Computed values

| formula | symmetry | system | method | remark | result |
|---|---|---|---|---|---|
| Hg4MgS5 | R-3m, No. 166 | - | optB86b-vdW | doubtful | density of states within about 0.2 eV of the Fermi energy 0.400 states/eV per atom |
| BaLaNi2Bi2 | P-3m1, No. 164 | - | LDA | - | density of states within about 0.2 eV of the Fermi energy 0.775 states/eV per atom |
| InGa4PSb4 | R3m, No. 160 | - | WC | - | density of states within about 0.2 eV of the Fermi energy 0.065 states/eV per atom |
| HfTi2Cu3 | P-3m1, No. 164 | - | r2SCAN | - | density of states within about 0.2 eV of the Fermi energy 0.610 states/eV per atom; spin polarization ratio near the Fermi energy 7.20 %; maximum atom-resolved spin moment 0.907 Bohr magnetons |
| Mo2TiTe6 | C2/m, No. 12 | cell parameters taken from Zr2TiTe6 | r2SCAN+rVV10 | - | density of states within about 0.2 eV of the Fermi energy 0.530 states/eV per atom |
| TaZrC | P3m1, No. 156 | cell parameters taken from HfZrC | HSE06 | - | density of states within about 0.2 eV of the Fermi energy 0.868 states/eV per atom; mean Fermi speed 2.842 10⁵ m/s |
| V2TaMoSi4 | Pmm2, No. 25 | - | LDA | - | density of states within about 0.2 eV of the Fermi energy 0.611 states/eV per atom |
| Ti4InC2S | P-6m2, No. 187 | - | r2SCAN+rVV10 | - | density of states within about 0.2 eV of the Fermi energy 0.262 states/eV per atom |
| MoSi2C3 | I-4m2 | - | WC | - | density of states within about 0.2 eV of the Fermi energy 0.514 states/eV per atom |
| TiWAlC | P-3m1, No. 164 | - | r2SCAN | - | density of states within about 0.2 eV of the Fermi energy 0.322 states/eV per atom |
| LuPd4In | F-43m, No. 216 | cell parameters taken from LuCu4In | TASK | - | density of states within about 0.2 eV of the Fermi energy 0.434 states/eV per atom |
| Ag2CuIn | I4/mmm | - | r2SCAN+rVV10 | - | density of states within about 0.2 eV of the Fermi energy 0.287 states/eV per atom |
| Ti4GeC2S | P-6m2, No. 187 | cell parameters taken from Hf4GeC2S | LDA | - | density of states within about 0.2 eV of the Fermi energy 0.500 states/eV per atom |
| Y3LuCo4 | Cm, No. 8 | under 7.5 GPa pressure | optB88-vdW | - | density of states within about 0.2 eV of the Fermi energy 0.850 states/eV per atom |
| α-diplatinum silicide | - | [110]–[001] shear strain: +5.4% | PBEsol | - | density of states within about 0.2 eV of the Fermi energy 0.248 states/eV per atom; mean Fermi speed 10.37 10⁵ m/s; energy relative to the unstrained structure 8.635 meV per atom; shear stress τ 3.413 GPa |
| B2 CoFe | Pm-3m, No. 221 | - | GW (G0W0@PBEsol) | - | density of states within about 0.2 eV of the Fermi energy 0.438 states/eV per atom; spin polarization ratio near the Fermi energy -29.85 % |
| HfCuGa2 | P4/mmm, No. 123 | cell parameters taken from TaCuGa2 | r2SCAN | - | density of states within about 0.2 eV of the Fermi energy 0.281 states/eV per atom; mean Fermi speed 7.290 10⁵ m/s; isotropically averaged Drude plasma energy 5.518 eV; bare in-plane plasma frequency ωp,ab 5.167 eV; c-axis Drude plasma frequency 6.160 eV; mean ρ0 × λ over crystal directions 13.79 10⁻¹⁶ Ω m² |
| Ta2WTi | Fm-3m, No. 225 | cell parameters taken from Ta2WRu | rSCAN | - | density of states within about 0.2 eV of the Fermi energy 1.335 states/eV per atom |
| La2AgAl7 | P4mm, No. 99 | - | HSE06 | doubtful: the average over energy may be far from the value at the Fermi level itself, and can even change the other way | density of states within about 0.2 eV of the Fermi energy 0.291 states/eV per atom |
| RhAs (rhodium monoarsenide) | P63/mmc, No. 194 | - | HISS | - | density of states within about 0.2 eV of the Fermi energy 0.417 states/eV per atom; mean Fermi speed 8.018 10⁵ m/s |
| Sr2FeCuO6 | R-3, No. 148 | - | r2SCAN+SOC | - | density of states within about 0.2 eV of the Fermi energy 0.425 states/eV per atom; maximum atom-resolved spin moment 2.668 Bohr magnetons; largest orbital moment magnitude on any atom 0.043 Bohr magnetons |
| CuPd | P3m1 | - | rev-vdW-DF2 | - | density of states within about 0.2 eV of the Fermi energy 0.623 states/eV per atom; mean Fermi speed 5.036 10⁵ m/s |
| D022 VPd3 | I4/mmm | -2% biaxial strain in the (001) plane | optB88-vdW | - | density of states within about 0.2 eV of the Fermi energy 0.829 states/eV per atom; mean Fermi speed 3.146 10⁵ m/s; spin polarization ratio near the Fermi energy 27.91 %; maximum atom-resolved spin moment 0.563 Bohr magnetons |
| CaAgZnSi2 | I-4m2, No. 119 | biaxial ε∥ = +3%, (001) plane | PBEsol+SOC | - | density of states within about 0.2 eV of the Fermi energy 0.233 states/eV per atom |
| In3NSb2 | I-4m2, No. 119 | - | LDA | - | density of states within about 0.2 eV of the Fermi energy 0.305 states/eV per atom |
| CuAl5 | P4/mmm, No. 123 | - | r2SCAN | doubtful | density of states within about 0.2 eV of the Fermi energy 0.313 states/eV per atom |
| MgY2Ag | P4/mmm, No. 123 | - | HSE06 | - | density of states within about 0.2 eV of the Fermi energy 0.655 states/eV per atom; mean Fermi speed 4.367 10⁵ m/s |
| AlGeTe2 | R-3m, No. 166 | - | r2SCAN | - | density of states within about 0.2 eV of the Fermi energy 0.317 states/eV per atom; mean Fermi speed 8.243 10⁵ m/s |
| Nb4SnC2P | P-6m2, No. 187 | - | HISS | - | density of states within about 0.2 eV of the Fermi energy 0.326 states/eV per atom |
| MgLaSn2 | P4/mmm, No. 123 | - | SCAN | - | density of states within about 0.2 eV of the Fermi energy 0.512 states/eV per atom |
| Al2Y | I4/mmm | - | PBEsol | - | density of states within about 0.2 eV of the Fermi energy 0.738 states/eV per atom |
| CaGa3Ge | Cm, No. 8 | - | r2SCAN | - | density of states within about 0.2 eV of the Fermi energy 0.244 states/eV per atom; isotropically averaged Drude plasma energy 4.644 eV; mean ρ0 × λ over crystal directions 21.87 10⁻¹⁶ Ω m² |